Simulation summary

Formula; Space group; Case; Functional; Remark; Sulfur adsorption energy calculated with the r²SCAN functional [eV]
Pd5Si; C2/m; -; r²SCAN; −1.32 eV and −1.58 eV on other faces; -1.614
HoRhZn; Pnma; (100) face, slab: large; r²SCAN; -; -2.393
Pd4S; P-421c; (100) face; r²SCAN; -; -2.189
HoRh3B2; P6/mmm; (10-10) face, slab: large; r²SCAN; -; -2.964